We ran r2SCAN on an O atom (bonded to 2 In and 1 Zn; 2.67 Å from the defect) at an O vacancy holding one H (charge +1; as H on metal; the missing O was bonded to 1 In and 2 Ga; nearest metals Ga at 1.8 Å, Ga at 1.8 Å, In at 2.2 Å, Zn at 3.4 Å and In at 3.4 Å) in a-InGaZnO4 at a low density of 5.53 g/cm³ (remark: such values missed their lab check; a learned potential made the glass) and found that its NQCC C_Q for ¹⁷O is -4.85 MHz and its ηQ is 0.68.